Computed values

PET-MAD-S 1.6 (machine-learned potential) run on BaAl2S4 [Cccm] finished: compression modulus = 36 GPa
DFT-PBEsol run on ordered Cd0.75Zn0.25O [Cmmm] finished: compression modulus = 136 GPa
PET-OMAD-S (machine-learned potential) run on AuGaN2Zr4 [P-6m2] finished: compression modulus = 148 GPa
DFT-PBEsol run on GeTaV [Pnma] finished: compression modulus = 210 GPa
MACE-MPA-0 (machine-learned potential) run on Cr2AuSe4 [Fd-3m] finished: compression modulus = 60 GPa
DFT (LDA) run on Na2S4SnZn [I-42m] finished: compression modulus = 44 GPa
PET-MAD-S 1.6+D3(BJ) (machine-learned potential) run on ordered In0.875Ga0.125Se [R3m] finished: compression modulus = 30 GPa
DFT-PBEsol run on N2VZr2 [C2/m] finished: compression modulus = 216 GPa